Formula	Space group	Case	Theory	Result
(10-10)-oriented MgSc4PtCu2 surface	#166	4.0 Å thin film	DFT-r2SCAN	work function φ 3.2 eV
CuMn2InSe4	#121	Mn_Se⁰, supercell size: 32 atoms	DFT-PBEsol	mean outward displacement of first-shell atoms from the defect site -0.660 Å; maximum atomic displacement in the host lattice 0.846 Å